Simulation summary

At the HISS level, the (101) CoTa4Si surface (P4/mcc) (film thickness 5.8 Å) shows a theoretical band gap Eg of 0.00 eV. According to vdW-DF3-opt2, the (110) Zn3Ca2Sr surface (P4/mmm) (film thickness 10.4 Å) has an E_vac − EF of 3.23 eV. At the DFT (LDA) level, a neutral Hf vacancy (next to 4 S and 2 Se) in Hf3TaS2Se6 (P2/m) (36-atom cell, from the pure elements) (remark: doubtful: it includes the strain energy of another functional's geometry) shows an energy of formation of 6.05 eV. At the PET-OMat-S (machine-learned potential) level, the (11-20) CuCo surface (R-3m) (film thickness 5.0 Å) shows a surface energy γ of 2.06 J m-2. At the DFT-HSE06 level, Sb substituting for Te (site 2 of 5) in WMo3Se3Te5 (P1) (1 in 10) shows a theoretical maximum gap around the Fermi energy of 0.669 eV and a theoretical energy of the lowest unoccupied state relative to the highest occupied state of 0.000 eV. According to DFT-r2SCAN, the neutral Nb_Ta defect (site 2 of 3) in Nb7Ta5 (Cmmm) (24-atom supercell) has a mean outward NN displacement Δr around the defect of -0.007 angstrom and a maximum atomic displacement in the host lattice of 0.018 angstrom. At the DFT-PBEsol level, InAuTi4C2 (P-6m2) shows a stiffness matrix element C33 of 288.5 GPa, a stiffness matrix element C44 of 64.56 GPa, a VRH Poisson's ratio of 0.284, a longitudinal wave speed cL in a polycrystal of 5.778 km s⁻¹, a polycrystalline shear wave velocity of 3.173 km s⁻¹ and a Debye temperature from elastic constants of 436.1 K. At the optB88-vdW level, a neutral Ge interstitial in Sn2Ge3 (I41) (30-atom cell, Sn-rich) (remark: doubtful: it includes the strain energy of another functional's geometry) shows an energy of formation of 2.74 eV. According to DFT-PBEsol, V2Ba4Se5S3 (P1) has a net magnetic moment μ of 0.14 Bohr magnetons per atom. According to AM05, the (11-20) Cu2NiPd surface (R-3m) (film thickness 3.9 Å) has an electronic density of states near the Fermi level (within about 0.2 eV) of 0.970 states/eV per atom, a spin polarization P close to the Fermi level of -45.91 % and a largest atomic spin magnetic moment of 0.657 μB. Measurements on AgCl (Fm-3m) find an electron affinity of 3 eV. At the DFT-r2SCAN level, the (11-20) surface of AgCl (R3m) (8.4 Å film) shows an electron affinity χ of 4.62 eV. At the DFT-HSE06 level, CaSrGeS4 (Fdd2) shows a theoretical band gap Eg of 3.33 eV. According to mBEEF, Hf2B3C (Imm2) has an electronic density of states near the Fermi level (within about 0.4 eV) of 0.265 states/eV per atom. According to DD-RSH-CAM, NbCu3Se3Te (R3m) has a theoretical maximum gap around the Fermi energy of 2.155 eV and a theoretical energy of the lowest unoccupied state relative to the highest occupied state of 2.155 eV. According to PET-OMAD-S (machine-learned potential), BiSb3W2O12 (Cm) has a maximum phonon frequency at Γ (simulation cell) of 913.1 cm-1. According to N12, the neutral O_i defect in L21 InAu2Zr (32-atom supercell) has an electronic density of states near the Fermi level (within about 0.4 eV) of 0.411 states/eV per atom. At the HISS level, the (100) Bi4Y5Se surface (I4/m) (film thickness 4.8 Å) (remark: doubtful: it includes the strain energy of another functional's geometry) shows a surface energy γ of 0.81 J m-2. At the DFT-PBEsol level, SnY2Te4 (C2/m) shows a hole effective mass (harmonic mean over directions) of 0.452 m_0, a modulus of rigidity (Hill average) of 16.42 GPa, a Young's modulus (Voigt–Reuss–Hill average) of 42.16 GPa, a VRH Poisson's ratio of 0.284 and a longitudinal wave speed cL in a polycrystal of 3.117 km s⁻¹. At the DFT-HSE06 level, the (001) surface of KZrF5 (Immm) (9.1 Å film) shows a VBM depth below vacuum of 11.06 eV. According to PET-OMat-S (machine-learned potential), AgTi3Te6 (R-3) (remark: doubtful: it relaxed to a cell whose proportions differ from the given one's by over 8%) has a volume per atom of 27.9 Å^3/atom. At the TASK level, the (010) Li2TeS3 surface (P2_1/c) (film thickness 5.7 Å) shows a VBM depth below vacuum of 5.06 eV. At the DFT-r2SCAN level, Ga substituting for Hg in CdHg2Te3 (I-4m2) (1 in 10) shows an a-axis lattice constant of 4.642 angstrom, a unit-cell edge length c of 19.65 angstrom, an average distance from the impurity site to the 4 nearest atoms of 2.688 angstrom and a change in cell volume per atom of -0.439 %. According to DFT-PBEsol, InNi3Mg2 (P6_3/mmc) has an electronic density of states near the Fermi level (within about 0.4 eV) of 0.676 states/eV per atom. At the DFT-HSE06 level, CoSb2O3Br2 (P-1) (remark: not the ground state) shows a net magnetic moment μ of 0.38 Bohr magnetons per atom.